First-principles data

With CHGNet 0.3.0 (machine-learned potential), we obtain for WNi₄ (I4/m) (+2% axial strain in the [100] direction) an E_strained − E_unstrained of 1.597 meV/atom and a uniaxial stress (tension positive) of 2.407 GPa.

With r²SCAN, we obtain for Rb₂AuCl (Cmcm) (-2.4% axial strain in the [010] direction) an E_strained − E_unstrained of 1.835 meV/atom and a uniaxial stress (tension positive) of -0.691 GPa.

With GGA-PBEsol, we obtain for ilmenite-type LiNbO3 (R-3) (+4.5% shear strain between [1-100] and [11-20]) an E_strained − E_unstrained of 3.836 meV/atom and a tangential stress of 2.458 GPa.

With r²SCAN, we obtain for gamma-TaNO (-4.5% axial strain in the [001] direction) an E_strained − E_unstrained of 25.10 meV/atom and a uniaxial stress (tension positive) of -12.54 GPa.

With GGA-PBEsol, we obtain for In₂Ga₂As₃Sb (P3m1) (+1.6% axial strain in the [11̄00] direction) an E_strained − E_unstrained of 1.528 meV/atom and a uniaxial stress (tension positive) of 1.128 GPa.

With GGA-PBEsol, we obtain for tetragonal SiS₂ ((100) biaxial strain, ε∥ = +1.6%, ε⊥ = 0) an E_strained − E_unstrained of 2.546 meV/atom and a ⟨σ∥⟩ (tension positive) of 1.140 GPa.

With PET-OMAD-S (machine-learned potential), we obtain for HfO2 (Pca21) (-1% biaxial strain in the (001) plane) an E_strained − E_unstrained of 3.313 meV/atom and a ⟨σ∥⟩ (tension positive) of -4.917 GPa.

With PET-OMat-S+D3(BJ) (machine-learned potential), we obtain for LiYCl₄ (C2/m) (+2% axial strain in the [010] direction) an E_strained − E_unstrained of 1.510 meV/atom and a uniaxial stress (tension positive) of 1.004 GPa.

With GGA-PBEsol, we obtain for Zn₃S₂Se (P3m1) (biaxial ε∥ = -1.5%, (0001) plane) an E_strained − E_unstrained of 4.623 meV/atom and a ⟨σ∥⟩ (tension positive) of -2.315 GPa.

With GGA-PBEsol, we obtain for MgHfN₂ (I4₁/amd) (+2.4% axial strain in the [100] direction) an E_strained − E_unstrained of 6.796 meV/atom and a uniaxial stress (tension positive) of 8.088 GPa.

Calculations on CsRbLa₂O₄ (P6̄m2) (biaxial ε∥ = -1.5%, (0001) plane) with SevenNet-0 (machine-learned potential) yield an E_strained − E_unstrained of 5.149 meV/atom and a ⟨σ∥⟩ (tension positive) of -2.692 GPa.

With MACE-MPA-0 (machine-learned potential), we obtain for Mg₃V₂O₈ (Cmce) (biaxial ε∥ = +0.5%, (100) plane) an E_strained − E_unstrained of 0.416 meV/atom and a ⟨σ∥⟩ (tension positive) of 1.155 GPa.

Calculations on orthorhombic SnS (Pnma) (uniaxial ε_[001] = +2%, ε⊥ = 0) with PET-OMat-S (machine-learned potential) yield an E_strained − E_unstrained of 0.619 meV/atom and a uniaxial stress (tension positive) of 0.405 GPa.

Calculations on SnSi7 (R3m) (-3% biaxial strain in the (0001) plane) with GGA-PBEsol yield an E_strained − E_unstrained of 23.08 meV/atom and a ⟨σ∥⟩ (tension positive) of -5.701 GPa.

Calculations on layered LiCoO₂ (R3̄m) (+3.6% axial strain in the [11̄00] direction) with PET-MAD-S 1.6+D3(BJ) (machine-learned potential) yield an E_strained − E_unstrained of 9.794 meV/atom and a uniaxial stress (tension positive) of 11.09 GPa.

With SevenNet-l3i5 (machine-learned potential), we obtain for Rb2MgCdF6 (Fm-3m) (+2.25% biaxial strain in the (001) plane, other dimensions held) an E_strained − E_unstrained of 6.792 meV/atom and a ⟨σ∥⟩ (tension positive) of 2.846 GPa.

Calculations on Rb2Zn2OSe2 (C2/m) (+2% uniaxial strain along [100], other dimensions held) with DFT-LDA yield an E_strained − E_unstrained of 2.679 meV/atom and a uniaxial stress (tension positive) of 1.872 GPa.

Calculations on AgZnVO₄ (I4̄) (biaxial ε∥ = +1.6%, (100) plane) with SevenNet-0 (machine-learned potential) yield an E_strained − E_unstrained of 1.450 meV/atom and a ⟨σ∥⟩ (tension positive) of 0.914 GPa.

With rVV10, we obtain for Sc₂SeTe₂ (R3̄m) (+1.5% [11̄00]/[112̄0] shear strain) an E_strained − E_unstrained of 0.589 meV/atom and a tangential stress of 0.443 GPa.

With GGA-PBEsol, we obtain for β-TeO₃ (biaxial ε∥ = -1.2%, (0001) plane) an E_strained − E_unstrained of 1.590 meV/atom and a ⟨σ∥⟩ (tension positive) of -1.598 GPa.

With MACE-MPA-0 (machine-learned potential), we obtain for Rb₂MgGeTe₄ (I4̄2m) (biaxial ε∥ = -1.6%, (100) plane) an E_strained − E_unstrained of 2.011 meV/atom and a ⟨σ∥⟩ (tension positive) of -0.544 GPa.

With r²SCAN, we obtain for Cu₂InGaSe₄ (I4̄) (uniaxial ε_[110] = +2%, ε⊥ = 0) an E_strained − E_unstrained of 3.070 meV/atom and a uniaxial stress (tension positive) of 2.078 GPa.

With r2SCAN+SOC, we obtain for LiIrTe₂ (P3̄m1) (+6.75% [112̄0]/[11̄00] shear strain) an E_strained − E_unstrained of 16.56 meV/atom and a tangential stress of 3.541 GPa.

Calculations on AlN (P4₂/mnm) (biaxial ε∥ = +1%, (110) plane) with GGA-PBEsol yield an E_strained − E_unstrained of 2.815 meV/atom and a ⟨σ∥⟩ (tension positive) of 4.204 GPa.